Task: estimate the hybrid DFT (HSE06) result for an As dangling bond (back-bonded to two Ga and one In) with added F near the Al2O3/In0.5Ga0.5As(110) interface (depth 1.0 Å in In0.5Ga0.5As, interface 2 = lower (110) In0.5Ga0.5As face meeting Al2O3) (remark: one site in one model; a metastable level; a lower structure may be missing; the passivant also bonds to other atoms; the passivant doesn't stay bonded at the defect; the defect moves or rebonds away from this site; its depth differs with its charge; this method missed its lab check).
Answer: energy of the 0/-1 transition level relative to the valence-band edge of In0.5Ga0.5As 0.36 eV